We ran r2SCAN on amorphous In_1Ga_1Mg_1O_x (remark: a learned potential made the glass; not checked against measurements; sensitive to soft modes) and found that its ionic part of the static dielectric constant is 8.7.